orthorhombic CoNi₃Ge₂Si₂ [Amm2], neutral H at an interstitial site (Hᵢ), 32-atom cell by r2SCAN+SOC → electronic density of states near the Fermi level (within about 0.4 eV) 0.204 states/eV per atom
hexagonal AuCoS₂ (112̄0) [P6₃/mmc], 6.6 Å film by r²SCAN → average nearest-neighbour interatomic distance 2.199 Å, slab thickness between the outermost nuclei 5.056 Å, minimum interatomic distance 2.126 Å